First-principles data

With ωB97M-V//r²SCAN+rVV10, we obtain for the reaction Ga(acac)* + F* + Hacac(g) → Ga(acac)2* + HF(g) at the added Ga atom (originally bonded to 6 F) on GaF3(01-12) with one added GaF3 unit (2.01 nm^2 surface supercell) (remark: not checked against measurements; a state may be metastable) a reaction energy of the ligand's uptake of -0.88 eV.

With r²SCAN+rVV10, we obtain for the Pt(111)/wz-Al0.67Sc0.33N(0001)/Pt(111) heterostructure under short-circuit conditions (8 cation planes thick, ordered alloy with zigzag chains of the rarer cation, fcc Pt strained to fit the film, abrupt single-domain model, with 2/3 N added for each outermost cation at its top interface, polarized away from the top interface) (remark: not checked against measurements; an electrode reconstructed) a shift of the top interface's electron barrier from the stoichiometric interface's of 0.46 eV.

Calculations on diffusion of the Co vacancy along the coincidence interface of Si-terminated CoSi2(111) with Si-terminated 3C-SiC(111) (9:13 supercell match, relative rotation 13.9°, with the strain (1.5% and 1.5%) applied to SiC) with DFT (r2SCAN) (remark: this method missed its lab check; an idealized interface) yield a segregation energy from the same defect in bulk CoSi2 (negative if bound) of -0.87 eV.

Calculations on a Hf atom (in C12H33HfN4; bonded to 4 N, and to O of the surface) of reacted Hf(NEtMe)4 (turned into C12H33HfN4 (with H from the slab, on O)) on a-Al2O3 with OH coverage of 7.2 nm⁻² (adsorption density 0.45 nm⁻²) with r²SCAN+rVV10 (remark: one small patch, and a learned potential made the glass; the surface is metastable, as it has a lower form; other products may be lower) yield a shortest bond length Hf-N of 2.04 Å, a longest bond length Hf-N of 2.33 Å, a bond length Hf-O (to the surface) of 2.18 Å and a height above the adsorbate-free surface's top heavy atom of 1.6 Å.

With r²SCAN + Landauer transport, we obtain for the C54 TiSi2(001) / 3.4 C atoms per nm² / C54 TiSi2(001) junction (listed from the bottom up, close-packed rows parallel, with a the shortest axis and c the longest) (remark: this method missed its lab check on sharp joins of pure metals; an idealized interface) a specific resistance of 1.42 fΩ m², a mean electron reflection probability of 43.3 % and a Landauer conductance per area of 0.3055 ×10¹⁵ S/m².

Calculations on the (O_i–Ga_Zn) defect complex in InGaZnO4 (No. 10) (Ga and Zn ordered in rows, charge -1, C1 symmetry, local vibrational mode: the only one found about its light atoms) with DFT (r2SCAN) (remark: further local modes may be missing) yield a share of the mode's kinetic energy (on the defect's O) of 0.67, a share of the mode's kinetic energy (on a nearby O, the highest in share of 3 such) of 0.13, a share of the mode's kinetic energy (on a nearby O, the 2nd highest in share of 3 such) of 0.07, a share of the mode's kinetic energy (on a nearby O, the 3rd highest in share of 3 such) of 0.05, a share of the mode's kinetic energy (on a Ga 1.80 Å from the defect's O) of 0.03 and a share of the mode's kinetic energy (on a Ga 1.82 Å from the defect's O) of 0.02.

With DFT (PBEsol), we obtain for cubic zinc-blende AlN with 16.7% of the cations substituted by Lu (zero stress, one Al40Lu8N48 special quasirandom structure (SQS)) (remark: not checked against measurements) a lattice constant a of 4.493 Å.

With r²SCAN + Landauer transport, we obtain for the (411) twin boundary of C11b-structured WSi2 (remark: this method missed its lab check on pure metals' clean boundaries; sensitive to the cell, as the crystal has few channels) a specific resistance of 26.2 fΩ m², a mean electron reflection probability of 77.7 % and a Landauer conductance per area of 0.02969 ×10¹⁵ S/m².

With LAK on r²SCAN geometries, we obtain for an O atom (bonded to 1 In, 1 Ga and 2 Zn; 3.45 Å from the defect) at interstitial H (charge +1; as a hydroxyl; nearest metals Zn at 2.6 Å, Ga at 2.7 Å, Zn at 2.8 Å, Zn at 2.8 Å and In at 2.9 Å) in non-crystalline In–Ga–Zn oxide with [In]:[Ga]:[Zn] = 5:1:6 (remark: such values missed their lab check; a learned potential made the glass) a quadrupole coupling C_Q of ¹⁷O of -1.96 MHz.

With r²SCAN+rVV10, we obtain for antipolar orthorhombic (Pbca) Hf0.5Zr0.5O2 with Y on 6.25% of the cation sites and F on 3.12% of the anion sites (stress-free, one quasi-random Hf15Zr15Y2O62F2 cell) an effective coordination number of Y of 7.0, a mean bond length of Y of 2.251 Å, an effective coordination number of Hf of 6.9, a mean bond length of Hf of 2.135 Å, an effective coordination number of Zr of 6.8 and a mean bond length of Zr of 2.150 Å.

With HSE06 on r²SCAN+rVV10 geometries, we obtain for the 180° domain wall on (10-10) in wurtzite AlN (the zigzag inversion boundary IDB*, at -1% biaxial strain across the polar axis) (remark: not checked against measurements) a wall energy of 259.8 mJ/m² and a barrier for the whole wall to move one step of 588.2 mJ/m².

With r²SCAN-D4//ωB97X-D3(BJ), we obtain for gaseous FeCl2(CO)4 (name: tetracarbonyldichloroiron) (remark: not checked against measurements) a vertical ionization energy of 8.86 eV, an adiabatic ionization energy of 8.89 eV, a vertical electron affinity of 1.53 eV, an adiabatic electron affinity of 2.43 eV and an anion vertical detachment energy of 3.08 eV.

With PBEsol on r²SCAN+rVV10 geometries, we obtain for a freestanding Hf0.5Zr0.5O2 membrane with (110) faces and 16 cation layers, derived from the monoclinic P21/c polymorph (clean surfaces, Hf and Zr occupying alternate lattice planes) (remark: not checked against measurements) a surface energy (mean of both faces) of 1.45 J/m², an energy relative to the bulk monoclinic (P21/c) phase of 216.6 meV per cation, an energy of the crystal that it was cut from relative to the bulk monoclinic (P21/c) phase of 0.1 meV per cation and a magnitude of the difference between its faces' vacuum levels of 0.15 eV.

Calculations on Cu at the Σ3 (111)[1-10] symmetric tilt grain boundary in bcc Mo (substituting for Mo, 5.82 solute atoms per nm²) with DFT (r2SCAN) yield a shortest Cu-Mo distance of 2.37 Å, a Bader charge of the Cu solute of -0.64 e and an expansion normal to the boundary, relative to the clean one of -0.32 Å.

Calculations on Cl at the Σ3(111)[1-10] coherent twin boundary in fcc Ir (replacing Ir, 1.3 solute atoms per nm²) with DFT (r2SCAN) yield a shortest Cl-Ir distance of 2.33 Å, a Bader charge of the Cl solute of -0.33 e and an expansion normal to the boundary, relative to the clean one of 0.03 Å.

With r²SCAN+rVV10//rev-vdW-DF2, we obtain for Rh(EtCp)(chd) adsorbed on Rh(111) precovered with 10.2 H per nm² (1.57 nm² cell, chd: 1,3-cyclohexadiene) (remark: the same calculation in rev-vdW-DF2 missed its lab check on clean surfaces; the slab's lower magnetic state isn't used) an adsorption energy (negative if bound) of -1.64 eV and a change in adsorption energy from the clean surface (positive if weaker) of 0.27 eV.